DFT results

NiCoHfSi$_2$ (F222), ordered, space group I$\bar{4}$m2 / DFT-PBE / density of states within about 0.4 eV of the Fermi level 0.639 states/eV per atom / spin polarisation near the Fermi level 1.32 % / largest spin moment on one atom 0.244 μB
Ru₂CoPtSi₈ (R3m, rhombohedral) / DFT-r2SCAN / density of states within about 0.4 eV of the Fermi level 0.339 states/eV per atom
ReMo$_3$S$_8$ (Imm2) / rev-vdW-DF2 / density of states within about 0.4 eV of the Fermi level 0.246 states/eV per atom
V$_6$TaN$_7$ (R$\bar{3}$) / DFT-r2SCAN / density of states within about 0.4 eV of the Fermi level 0.652 states/eV per atom